Computed values

Y2TaNbO8 in C2, -3% uniaxial strain along [010]; r2SCAN; atomic volume: 12.1 Å³ per atom
Ta2NbN3 in P-62m; PET-MAD-S 1.6 (machine-learned potential); atomic volume: 10.8 Å³ per atom
α-GeTe in R3m, +0.75% biaxial strain in the (0001) plane; PBE; min. optical phonon freq. at Γ (imag. as negative): 83.26 cm⁻¹
InTe, nanosheet; LDA; ionization potential: 5.62 eV